{"compound": "BaRuTeO6", "space_group": "P312", "method": "r2SCAN and HSE06", "high-frequency dielectric constant": 3.89, "ionic dielectric constant": 6.64, "refractive index": 1.97, "birefringence Δn": 0.327, "normal-incidence reflectivity from ε∞": 0.107, "electronic polarizability volume [Å³ per formula unit]": 16.2}
{"compound": "KMgP", "space_group": "No. 129", "method": "hybrid DFT (HSE06)", "high-frequency dielectric constant": 5.35, "refractive index": 2.31, "birefringence Δn": 0.230, "normal-incidence reflectivity from ε∞": 0.157, "electronic polarizability volume [Å³ per formula unit]": 10.6}
{"compound": "ZnGa2Se2S2", "space_group": "No. 5", "method": "hybrid DFT (HSE06)", "high-frequency dielectric constant": 5.84, "refractive index": 2.42, "birefringence Δn": 0.014, "normal-incidence reflectivity from ε∞": 0.172, "electronic polarizability volume [Å³ per formula unit]": 23.3}
{"compound": "Y4Zr3O12", "space_group": "No. 2", "method": "DFT (r2SCAN)", "high-frequency dielectric constant": 4.21, "ionic dielectric constant": 14.7, "refractive index": 2.05, "birefringence Δn": 0.056, "normal-incidence reflectivity from ε∞": 0.119, "electronic polarizability volume [Å³ per formula unit]": 31.1}
{"compound": "ThNF", "space_group": "No. 166", "method": "DFT (r2SCAN)", "high-frequency dielectric constant": 4.92, "ionic dielectric constant": 13.8, "refractive index": 2.22, "birefringence Δn": 0.269, "normal-incidence reflectivity from ε∞": 0.143, "electronic polarizability volume [Å³ per formula unit]": 6.37}
{"compound": "BiScO3", "space_group": "No. 161", "method": "hybrid DFT (HSE06)", "high-frequency dielectric constant": 5.09, "refractive index": 2.26, "birefringence Δn": 0.055, "normal-incidence reflectivity from ε∞": 0.149, "electronic polarizability volume [Å³ per formula unit]": 9.50}
{"compound": "ZnAl2S4", "space_group": "Fd-3m", "method": "DFT (r2SCAN)", "high-frequency dielectric constant": 5.81, "ionic dielectric constant": 4.75, "refractive index": 2.41, "birefringence Δn": 0.000, "normal-incidence reflectivity from ε∞": 0.171, "electronic polarizability volume [Å³ per formula unit]": 18.5}
{"compound": "SnTeO4", "space_group": "Pnc2", "method": "DFT (r2SCAN)", "remark": "has imaginary modes", "high-frequency dielectric constant": 5.22, "refractive index": 2.28, "birefringence Δn": 0.179, "normal-incidence reflectivity from ε∞": 0.153, "electronic polarizability volume [Å³ per formula unit]": 11.1, "wavenumber of the highest-lying longitudinal polar phonon [cm-1]": 696}
{"compound": "Ag2Ga2SeS3", "space_group": "No. 5", "method": "DFT (r2SCAN)", "high-frequency dielectric constant": 6.59, "ionic dielectric constant": 2.87, "refractive index": 2.57, "birefringence Δn": 0.077, "normal-incidence reflectivity from ε∞": 0.193, "electronic polarizability volume [Å³ per formula unit]": 27.7}
{"compound": "Rb3Sc2Cl9", "space_group": "R-3c", "method": "hybrid DFT (HSE06)", "high-frequency dielectric constant": 2.82, "refractive index": 1.68, "birefringence Δn": 0.002, "normal-incidence reflectivity from ε∞": 0.064, "electronic polarizability volume [Å³ per formula unit]": 34.4}
{"compound": "AgPtF5", "space_group": "C2/c", "method": "hybrid DFT (HSE06)", "high-frequency dielectric constant": 2.87, "refractive index": 1.69, "birefringence Δn": 0.108, "normal-incidence reflectivity from ε∞": 0.066, "electronic polarizability volume [Å³ per formula unit]": 10.1}
{"compound": "Ag3AsS4", "space_group": "No. 218", "method": "hybrid DFT (HSE06)", "high-frequency dielectric constant": 6.47, "refractive index": 2.54, "birefringence Δn": 0.000, "normal-incidence reflectivity from ε∞": 0.190, "electronic polarizability volume [Å³ per formula unit]": 26.7}
{"compound": "perovskite KVF3", "method": "hybrid DFT (HSE06)", "high-frequency dielectric constant": 2.23, "refractive index": 1.49, "birefringence Δn": 0.000, "normal-incidence reflectivity from ε∞": 0.039, "electronic polarizability volume [Å³ per formula unit]": 4.93}
{"compound": "BiSbTe3", "space_group": "No. 11", "method": "r2SCAN and r2SCAN+rVV10", "high-frequency dielectric constant": 22.1, "ionic dielectric constant": 49.8, "refractive index": 4.70, "birefringence Δn": 1.009, "normal-incidence reflectivity from ε∞": 0.421, "electronic polarizability volume [Å³ per formula unit]": 37.1}
{"compound": "ScNb3(PO4)6", "space_group": "No. 146", "method": "DFT (r2SCAN)", "high-frequency dielectric constant": 3.28, "ionic dielectric constant": 7.76, "refractive index": 1.81, "birefringence Δn": 0.038, "normal-incidence reflectivity from ε∞": 0.083, "electronic polarizability volume [Å³ per formula unit]": 50.5}
{"compound": "SnSiSe4", "space_group": "No. 112", "method": "r2SCAN and r2SCAN+rVV10", "high-frequency dielectric constant": 6.91, "ionic dielectric constant": 3.03, "refractive index": 2.63, "birefringence Δn": 0.036, "normal-incidence reflectivity from ε∞": 0.202, "electronic polarizability volume [Å³ per formula unit]": 26.4}